Computed values

Formula & Symmetry & Functional & Result \\
\hline
TaNb8C3P5SBr & P3m1 & r2SCAN+D4 & density 7.09 g/cm³; energy above competing phases 44 meV/atom; states at Fermi level 0.29 per eV per atom \\
rhombohedral F6TiTl2(01-12) slab & R-3m & DFT-r2SCAN & surface energy 0.1 J/m2 \\
BiCuOS & P4/nmm & DFT-r2SCAN & net magnetic moment 0.0 μB/atom \\
Ba5Nb6O18 & P4/mmm & DFT-r2SCAN & bulk modulus 188 GPa \\